First-principles data

1. aqueous [Cu(C3H4N2)2(OH)(H2O)2]⁺, square pyramidal, doublet, ligand bound by 2 ring N, protonated at ring N ×2; ligand, in any protonation state: imidazole: B3LYP-D4/C-PCM with 12 explicit outer waters mean bond length from Cu to the ligand's ring N 1.999 Å, mean bond length from Cu to hydroxide 1.959 Å, mean bond length from Cu to water 2.247 Å, number of hydrogen bonds donated to the outer waters 6, number of hydrogen bonds accepted from the outer waters 4